Computed values

Y2FeIr4P3 (space group #115) by PBEsol+DMFT → largest lasting moment of a d shell in the paramagnet 2.191 μB, largest instantaneous moment of a d shell 2.503 μB
infinite-layer SrCuO2 (space group P4/mmm) by PBEsol+DMFT → largest lasting moment of a d shell in the paramagnet 0.165 μB, largest instantaneous moment of a d shell 0.750 μB